According to DFT (r2SCAN), a carbon atom occupying a phosphorus lattice site neighboring a selenium atom occupying a phosphorus lattice site in cubic indium monophosphide (space group F-43m) (charge state 0) (remark: such values missed their lab check, which had only other elements; one k-point can split like atoms by about 0.3 eV) has a P 2p binding-energy shift from the defect-free crystal in the initial-state approximation (average of 4 atoms 5.4 Å from the defect center) of -0.11 eV, an initial-state chemical shift of the phosphorus 2p binding energy for one atom 6.2 Å from the centre of the defect, referenced to the perfect lattice of -0.11 eV and an initial-state chemical shift of the phosphorus 2p binding energy for one atom 6.3 Å from the centre of the defect, referenced to the perfect lattice of 0.12 eV.
According to DFT (r2SCAN), an O atom (bonded to 1 Ga and 3 Zn; 2.76 Å from the defect) at an O vacancy holding one H (charge -1; as H on metal; the missing O was bonded to 1 In, 1 Ga and 2 Zn; nearest metals Zn at 1.6 Å, Zn at 1.8 Å, Ga at 2.2 Å, In at 2.3 Å and Zn at 2.6 Å) in amorphous InGaZnO_x (In/Ga/Zn molar ratio 1/3/6) (remark: such values missed their lab check; a learned potential made the glass; it may ionize in a larger cell; metals trap two of the electrons, and in HSE06 such forms are almost never as stable as charge +1) has a ¹⁷O quadrupole coupling constant (C_Q) of -3.19 MHz and an EFG asymmetry parameter η of 0.39.